First-principles data

CeZr2Si2H in P4/mmm / PBE / crystallographic density D_x 5.81 g/cm3 / signed distance to the hull of all other phases (positive above) 72 meV/atom / cohesion energy 5.39 eV per atom / N(E_F) 1.49 per eV per atom